DFT results

When Ag_Hf in Th3P4-type hafnium(IV) nitride (1 in 24) is calculated with r2SCAN+D3(BJ), the substitutional energy is 9.39 eV.
We ran DFT (PBEsol) on Ag_Ge in yttrium germanide (Y₅Ge₃) (P6₃/mcm, no. 193) (1 in 12) and found that its substitutional energy is 2.20 eV.
We ran r2SCAN+rVV10 on Bi_Fe in iron indium selenide (I-4, no. 82) (1 in 5) (remark: doubtful: it includes the strain energy of another functional's geometry) and found that its substitutional energy is 1.09 eV.
When zinc-site boron in PtZnSr3O6 (R-3c, no. 167) (1 of 4 replaced) is calculated with DFT (r2SCAN), the substitutional energy is 1.06 eV.
When Sb_Te in Ge₄S₂SeTe (Cc, no. 9) (1 in 4) is calculated with hybrid DFT (HSE06) (remark: doubtful: it includes the strain energy of another functional's geometry), the substitutional energy is 1.12 eV.
When N substituting for S (site 7 of 7) in MgZn6S7 (R3m) (1 in 21) is calculated with DFT (PBEsol), the substitutional energy is 2.81 eV.
When Zn_Si in iridium nickel silicide (IrNiSi) (F-43m, no. 216) (1 in 8) is calculated with PET-OMat-S (machine-learned potential), the substitutional energy is 2.71 eV.
When W_Nb in niobium vanadium antimonide (NbVSb₄) (Cm, no. 8) (1 in 6) is calculated with DFT (PBEsol), the substitutional energy is 1.43 eV.